{"formula": "TiN(001)/monoclinic HfO2(010)/TiN(001) capacitor with excess oxygen (3.7 atoms/nm²)", "case": "Hf atom (bonded to 6 O at 1.98 to 2.40 Å; 3.4 Å into the monoclinic HfO2(010) from the electrode's outer plane) in a stack", "xc": "r2SCAN ΔSCF", "remark": "atoms' shifts narrowly missed their lab check; one small model of the interface; the oxide's binding energies are probably too high", "shift in Hf 4f core-electron binding energy (CEBE) on going from HfF4 gas (vacuum-level zero) to the solid (Fermi-level zero) [eV]": -8.69}
{"formula": "monoclinic HfO2(010) between Pt(111) electrodes", "case": "Hf atom (bonded to 6 O at 1.99 to 2.28 Å; 3.2 Å into the monoclinic HfO2(010) from the electrode's outer plane) in a stack", "xc": "LAK ΔSCF on r2SCAN geometries", "remark": "atoms' shifts narrowly missed their lab check; one small model of the interface; the oxide's binding energies are probably too high", "shift in Hf 4f core-electron binding energy (CEBE) on going from HfF4 gas (vacuum-level zero) to the solid (Fermi-level zero) [eV]": -9.56}
{"formula": "m-HfO2(010) between two W(110) contacts (5.6 extra O/nm²)", "case": "Hf atom (bonded to 6 O at 1.99 to 2.11 Å; 2.9 Å into the monoclinic HfO2(010) from the electrode's outer plane) in a stack", "xc": "r2SCAN ΔSCF", "remark": "atoms' shifts narrowly missed their lab check; one small model of the interface; a final state screened by an electron from the metal, up to 1 eV under the poorly screened one; the oxide's binding energies are probably too high", "shift in Hf 4f core-electron binding energy (CEBE) on going from HfF4 gas (vacuum-level zero) to the solid (Fermi-level zero) [eV]": -8.44}
{"formula": "monoclinic HfO2(001) between TaN(001) electrodes", "case": "Hf atom (bonded to 6 O at 2.01 to 2.30 Å; 3.1 Å into the monoclinic HfO2(001) from the electrode's outer plane) in a stack", "xc": "PBEsol ΔSCF on r2SCAN geometries", "remark": "atoms' shifts narrowly missed their lab check; one small model of the interface; the stack has a lower, rebuilt form; a final state screened by an electron from the metal, up to 1 eV under the poorly screened one; the oxide's binding energies are probably too high", "shift in Hf 4f core-electron binding energy (CEBE) on going from HfF4 gas (vacuum-level zero) to the solid (Fermi-level zero) [eV]": -8.36}
{"formula": "pair of (001) TiN electrodes separated by amorphous HfO2 and amorphous SiO2 (stack enriched in O by 1.7 atoms/nm²)", "case": "Hf atom (bonded to 5 O at 1.97 to 2.27 Å and 1 N at 2.17 Å; 2.2 Å into the amorphous HfO2 from the electrode's outer plane) in a stack", "xc": "LAK ΔSCF on r2SCAN geometries", "remark": "atoms' shifts narrowly missed their lab check; one small model of the interface; a final state screened by an electron from the metal, up to 1 eV under the poorly screened one; the oxide's binding energies are probably too high", "shift in Hf 4f core-electron binding energy (CEBE) on going from HfF4 gas (vacuum-level zero) to the solid (Fermi-level zero) [eV]": -8.85}